According to B3LYP-D4/C-PCM, the third transition state in the aqueous cleavage of the Si-F bond of Si(SiH3)3-F (a cluster model of silicon after a halogen's etch) by water (4 further explicit waters, in pure water, associative path; at this point: Si-F breaks and 3 H transfers) has a Si–F distance to the leaving group of 2.060 Å and an unsigned wavenumber of the imaginary mode of 551 cm⁻¹.